monoclinic AcNiH4 in P2_1/m; r²SCAN; net moment: 0.00 μB per atom
orthorhombic NbRu4Ga3 in Pmmm; r²SCAN; mean Bader charge (Nb): 1.36 e; mean Bader charge (Ru): -0.70 e; mean Bader charge (Ga): 0.48 e
tetragonal AlCrRhO6 in P4_2nm; r²SCAN; log moment slope with log volume: 1.36; hydrostatic bulk modulus: 238 GPa
monoclinic CdMnBr4 in P2/m; r2SCAN+U+rVV10; hole density of states mass: 4.1 m_e; effective density of valence states at 300 K: 2.1e+20 per cm³; distance to the next valence band of its spin: 0.03 eV